First-principles data

Within r2SCAN+rVV10, Ru₄Si₃(001) grown on Cu₂SnS₃(010) (remark: this method failed a lab check: work of separation) is found to have an ideal work of separation of 2.39 J/m^2.
the PbI₂/PbFI vdW heterojunction was studied in r2SCAN+rVV10, where its binding energy per unit area equals 8.67 meV Å⁻², its interlayer distance equals 3.78 angstrom and its interface dipole Δ equals -0.00501 eV.